Computed values

AlN(0001), with NH2 on three in four of the top Al atoms and NH3 on the rest, carrying the product of N-H* + Ru(acac)2(CO)2 → N-Ru(acac)(CO)2* + Hacac, reaction Ru(acac)(CO)2* + H2 → RuH(CO)2* + Hacac, 1.00 nm² periodic slab, gas held at 10 Pa
functional: transition-state theory on HSE06-D3(BJ)//r2SCAN+rVV10
remark: not checked against measurements; the polar slab has an unscreened field; the precursor's own reaction is doubtful
Arrhenius activation energy of desorption of the gaseous product (250 °C): 0.68 eV
log10 of the rate constant of desorption of the gaseous product in s⁻¹ (250 °C): 10.3

TiN(100) (clean surface), reaction [C5H7N2]* + Ru(tmm)(CO)3 → [C5H7N2]Ru(tmm)(CO)2* + CO (Ru(tmm)(CO)3 = tricarbonyl(trimethylenemethane)ruthenium) at a full inhibitor layer of 1,3-dimethylimidazol-2-ylidene (bound by IMe → C5H7N2* + ½ H2; 3.4 per nm²), less one molecule per cell,, 1.78 nm² periodic slab, gas held at 10 Pa
functional: transition-state theory on r2SCAN+rVV10
remark: not checked against measurements; from a constrained structure, not a true saddle; with estimated vibrations
log10 of the prefactor of the reaction from the adsorbed state in s⁻¹ (250 °C): 11.3
log10 of the rate constant of the reaction from the adsorbed state in s⁻¹ (250 °C): -24.9

Cu2O(100) with 5.6 bridging OH per nm² (a model of copper's native oxide), carrying the product of O-H* + Ru(dmpd)2 → O-Ru(dmpd)* + Hdmpd, reaction Ru(dmpd)* + H2 → RuH* + Hdmpd, surface cell area 1.43 nm²
functional: r2SCAN+rVV10
remark: the precursor's own reaction is doubtful; the reference surface relaxed to a lower form
Bader charge of the reacting Ru atom at the transition state: 0.79 e

clean tungsten (110) surface, reaction MoF6 → MoF6* (between the inhibitors) at a full inhibitor layer of ethanol (bound by EtOH → C2H5O* + ½ H2; 6.7 per nm²), 1.48 nm² periodic slab, gas held at 10 Pa
functional: transition-state theory on rev-vdW-DF2//r2SCAN+rVV10
remark: not checked against measurements; from a constrained structure, not a true saddle; the adsorbed precursor is ionized, so this holds only at about one per cell; the top may be a constrained point on the way into the layer; with estimated vibrations
log10 of the rate constant of the reaction from the adsorbed state in s⁻¹ (400 °C): 4.5

amorphous HfO$_{2}$ with 6.7×10¹⁴ OH/cm², reaction O-H* + HfCp(NMe2)3 → O-Hf(C5H5)(NMe2)2* + HNMe2 (HfCp(NMe2)3 = (cyclopentadienyl)tris(dimethylamido)hafnium) at a full inhibitor layer of 1,2,4-triazole (bound by triazole + OH* → C2H2N3* + H2O; 4.2 per nm²), 1.19 nm² periodic slab, gas held at 10 Pa
functional: transition-state theory on r2SCAN+rVV10
remark: not checked against measurements; a surface atom is drawn up, over an unknown barrier; from a constrained structure, not a true saddle; one patch of a glass that a learned potential made; with estimated vibrations
log10 of the prefactor of the reaction from the adsorbed state in s⁻¹ (250 °C): 12.6
log10 of the rate constant of the reaction from the adsorbed state in s⁻¹ (250 °C): -11.8

clean ruthenium (0001) surface, reaction C4H10N* + H2 → BuNH2 + H* at a full inhibitor layer of butylamine (bound by BuNH2 → C4H10N* + ½ H2; 2.5 per nm²), surface cell area 1.57 nm²
functional: rev-vdW-DF2//r2SCAN+rVV10
remark: r2SCAN+rVV10 missed its lab check on layers' densities and losses; a lower path may exist
transition-state energy (relative to the separated reactants): 0.27 eV
largest barrier from a minimum on the path itself: 0.54 eV

amorphous SiO$_{2}$ with 4.1 OH/nm² after O-H* + Ru(cymene)(chd) → O-Ru(cymene)(chd·H)*, reaction Ru(cymene)(chd·H)* + H2 → RuH(cymene)(chd·H)* + H* (with that H on an atom that held the fragment), 1.45 nm² periodic slab, gas held at 10 Pa
functional: transition-state theory on HSE06-D3(BJ)//r2SCAN+rVV10
remark: not checked against measurements; a lower path may exist; a product has no bond to the surface, and might desorb; one patch of a glass that a learned potential made; other bonds change too; the precursor's own reaction is doubtful; the slab has a lower form
log10 of the reverse rate constant in s⁻¹ (250 °C): -2.5

bare Cu(110), MoO2Cl2 adsorbed on a full inhibitor layer of aniline (bound by aniline → C6H6N* + ½ H2; 3.7 per nm²), less one molecule per cell,, 1.08 nm² cell
functional: transition-state theory on r2SCAN+rVV10
remark: not checked against measurements; with estimated vibrations
Arrhenius activation energy of molecular desorption (400 °C): 2.75 eV
log10 of the prefactor of molecular desorption in s⁻¹ (400 °C): 17.2
log10 of the rate constant of molecular desorption in s⁻¹ (250 °C): -9.3
log10 of the rate constant of molecular desorption in s⁻¹ (400 °C): -3.4
log10 of the rate constant of molecular desorption in s⁻¹ (550 °C): 0.3